DFT results

## SnPt2SSe5 in P3m1, Te dopant on a S site, 1/4 substitution
rVV10 results
average DOS within approximately ±0.4 eV of the Fermi level: 0.222 states/eV per atom

## Ba8AuN2 in C2/m
DFT-r2SCAN results
average DOS within approximately ±0.4 eV of the Fermi level: 0.850 states/eV per atom

## Mn3FeBC3 in Pm
r²SCAN+rVV10 results
average DOS within approximately ±0.4 eV of the Fermi level: 0.444 states/eV per atom
DOS spin polarization near E_F: -22.26 %
maximum local spin moment: 2.619 μB

## ordered Mg3In0.5Al0.5 in P4/mmm, Sn dopant on a Mg site (next to 4 In and 8 Mg), 1/24 substitution
BLYP results
average DOS within approximately ±0.4 eV of the Fermi level: 0.418 states/eV per atom